DFT results

| Crystal | Space group | Functional | Zero-frequency electronic refractive index | Optical dielectric constant | Refractive index at 589 nm | Long-wavelength Δn | Birefringence at 589 nm | Abbe number |
|---|---|---|---|---|---|---|---|---|
| C7H8CdN4O5S | P21 | r2SCAN+rVV10 shifted to the HSE06 gap | 1.72 | 2.97 | 1.76 | 0.259 | 0.286 | 33 |